Computed values

HSE06-D3(BJ)//r2SCAN+rVV10 run on otherwise hydrogen-covered diamond (110) surface, reaction NH2* → NH* + H* (decomposition of an adsorbed fragment; the group's H moves to a surface C atom that is bonded to its site) at two bonded surface atoms (C-NH2 and bare C), 1.07 nm² surface cell (remark: its k-points omit Γ, so the gap may be too wide) finished: theoretical thin-slab band gap with surface states for the starting surface = 2.94 eV, highest occupied orbital energy E_HOMO of the unreacted slab (vacuum level at zero) = -4.07 eV, slab LUMO energy relative to vacuum before the reaction step = -1.13 eV, theoretical band gap E_g of the thin slab with surface states at the transition-state geometry = 2.28 eV, theoretical thin-slab band gap including surface states with the products adsorbed = 2.33 eV
HSE06-D3(BJ)//r2SCAN+rVV10 run on α-cristobalite SiO2(101) with 4.9 single silanols per nm², reaction O-Si(NMe2)3* + H2O → O-Si(NMe2)2(OH)* + HNMe2 (co-reactant's ligand exchange; following O-H* + Si(NMe2)4 → O-Si(NMe2)3* + HNMe2; the grafted Si is bonded to one O of the surface), 1.63 nm² cell finished: theoretical thin-slab band gap with surface states for the starting surface = 5.31 eV, highest occupied orbital energy E_HOMO of the unreacted slab (vacuum level at zero) = -6.05 eV, slab LUMO energy relative to vacuum before the reaction step = -0.75 eV, theoretical final-state band gap E_g of the thin slab (with surface states, without any gas-phase product) = 4.53 eV, E_HOMO − E_vac of the slab after the reaction step with any gaseous product removed = -5.71 eV, slab ε_LUMO referenced to the vacuum level (after the step, any evolved gas removed) = -1.18 eV
r2SCAN+rVV10 run on H/Si(111) at a coverage of one H on every top-layer Si atom, etch step (*Si)3SiH + Br(g) → (*Si)3Si• + HBr(g) (Br• taking H), 1.15 nm² supercell (remark: its k-points omit Γ, so the gap may be too wide) finished: theoretical electronic band gap of the thin slab prior to the step, with surface states included = 1.43 eV, theoretical electronic gap of the thin product slab (surface states included, no gas-phase products present) = 1.11 eV
HSE06-D3(BJ)//r2SCAN+rVV10 run on β-Si3N4(0001) (NH2: 6.0 nm⁻², NH: 6.0 nm⁻²), etch step (*N)2(*NH)Si(CH3) + HF(g) → (*N)2(*NH)SiF + CH4(g) (HF replacing CH3), 1.50 nm² supercell finished: theoretical electronic band gap of the thin slab prior to the step, with surface states included = 4.18 eV, slab valence band maximum (VBM) including surface states, relative to vacuum, before reaction = -4.92 eV, lowest unoccupied level of the slab relative to the vacuum level before reaction = -0.74 eV, theoretical electronic gap of the thin product slab (surface states included, no gas-phase products present) = 4.37 eV, E_HOMO − E_vac of the slab (after the step, any gaseous product desorbed) = -5.14 eV, position of the slab's lowest empty electronic level after the step and loss of any gaseous product (vacuum level set to zero) = -0.77 eV
HSE06-D3(BJ)//r2SCAN+rVV10 run on H-terminated Si0.5Ge0.5(100)-(2×1) with one H per dimer atom, etch step (*Si)2SiH2 → the surface without it + SiH2(g) (SiH2 leaving; once the site has reacted with 1 H2), reactant geometry at Si: r(Si–H) = 1.49, 1.49 Å and r(Si–Si) = 2.35, 2.35 Å, scissile bond 2.35 Å, A_cell = 1.22 nm² (remark: its k-points omit Γ, so the gap may be too wide; one random arrangement of the alloy) finished: theoretical electronic band gap of the thin slab prior to the step, with surface states included = 2.15 eV, slab valence band maximum (VBM) including surface states, relative to vacuum, before reaction = -5.28 eV, lowest unoccupied level of the slab relative to the vacuum level before reaction = -3.13 eV, theoretical electronic gap of the thin product slab (surface states included, no gas-phase products present) = 1.12 eV, E_HOMO − E_vac of the slab (after the step, any gaseous product desorbed) = -5.35 eV, position of the slab's lowest empty electronic level after the step and loss of any gaseous product (vacuum level set to zero) = -4.22 eV
HSE06-D3(BJ)//r2SCAN+rVV10 run on hydroxylated α-Al2O3 (0001) with a bridging OH density of 15.3 nm⁻², reaction O-H* + Nb(OEt)5 → O-Nb(OEt)4* + EtOH (first ligand exchange), 1.37 nm² surface cell finished: theoretical thin-slab band gap with surface states for the starting surface = 5.60 eV, highest occupied orbital energy E_HOMO of the unreacted slab (vacuum level at zero) = -6.36 eV, slab LUMO energy relative to vacuum before the reaction step = -0.76 eV, theoretical band gap E_g of the thin slab with surface states at the transition-state geometry = 4.83 eV, theoretical final-state band gap E_g of the thin slab (with surface states, without any gas-phase product) = 4.74 eV, E_HOMO − E_vac of the slab after the reaction step with any gaseous product removed = -5.84 eV
HSE06-D3(BJ)//r2SCAN+rVV10 run on H/Ge(110) at a coverage of one H on every top-layer Ge atom, etch step (*Ge)(*GeH)2GeH + HF(g) + H2O(g) → (*GeH)2GeHF + *GeH + H2O(g) (HF breaking the Ge-Ge back bond, with H2O as the proton's relay), 1.36 nm² supercell (remark: its k-points omit Γ, so the gap may be too wide) finished: theoretical electronic band gap of the thin slab prior to the step, with surface states included = 2.47 eV, slab valence band maximum (VBM) including surface states, relative to vacuum, before reaction = -5.15 eV, lowest unoccupied level of the slab relative to the vacuum level before reaction = -2.68 eV, theoretical electronic gap of the thin product slab (surface states included, no gas-phase products present) = 2.48 eV, E_HOMO − E_vac of the slab (after the step, any gaseous product desorbed) = -5.30 eV, position of the slab's lowest empty electronic level after the step and loss of any gaseous product (vacuum level set to zero) = -2.82 eV
HSE06-D3(BJ)//r2SCAN+rVV10 run on amorphous Si2N2O with 1.7 NH2, 3.4 OH and 3.4 NH per nm², etch step (*NH)2(*O)Si(OH) + H2O(g) + H2O(g) → (*NH)(*O)Si(OH)2 + *NH2 + H2O(g) (H2O breaking the Si-N back bond, with a second H2O as the proton's relay), at the Si that starts bonded to O at 1.62, O at 1.66, N at 1.70 and N at 1.73 Å, whose 1.73 Å bond breaks, 1.18 nm² cell (remark: its edge-sharing tetrahedra may be unusually reactive; one patch of a glass that a learned potential made; one site of one small amorphous model; the surface is metastable, as it has a lower form) finished: theoretical electronic gap of the thin product slab (surface states included, no gas-phase products present) = 5.28 eV, E_HOMO − E_vac of the slab (after the step, any gaseous product desorbed) = -6.35 eV, position of the slab's lowest empty electronic level after the step and loss of any gaseous product (vacuum level set to zero) = -1.07 eV
HSE06-D3(BJ)//r2SCAN+rVV10 run on hydroxylated monoclinic ZrO2(-111), with 4.5 bridging OH per nm², reaction O-H* + ZnEt2 → O-ZnEt* + C2H6 (first ligand exchange), 1.33 nm² surface cell finished: theoretical thin-slab band gap with surface states for the starting surface = 5.55 eV, highest occupied orbital energy E_HOMO of the unreacted slab (vacuum level at zero) = -7.23 eV, slab LUMO energy relative to vacuum before the reaction step = -1.69 eV, theoretical final-state band gap E_g of the thin slab (with surface states, without any gas-phase product) = 5.18 eV, E_HOMO − E_vac of the slab after the reaction step with any gaseous product removed = -6.79 eV, slab ε_LUMO referenced to the vacuum level (after the step, any evolved gas removed) = -1.60 eV
HSE06-D3(BJ)//r2SCAN+rVV10 run on (10-10) face of AlN with one F adsorbed on each topmost Al site and one H on each topmost N site, etch step *Al + *NH2 + HF(g) → *Al-F + NH3(g) (HF turning NH2 into NH3; once the site has reacted with 1 HF), 0.93 nm² supercell finished: theoretical electronic band gap of the thin slab prior to the step, with surface states included = 5.97 eV, slab valence band maximum (VBM) including surface states, relative to vacuum, before reaction = -8.88 eV, lowest unoccupied level of the slab relative to the vacuum level before reaction = -2.91 eV, theoretical electronic gap of the thin product slab (surface states included, no gas-phase products present) = 6.04 eV, E_HOMO − E_vac of the slab (after the step, any gaseous product desorbed) = -9.68 eV, position of the slab's lowest empty electronic level after the step and loss of any gaseous product (vacuum level set to zero) = -3.65 eV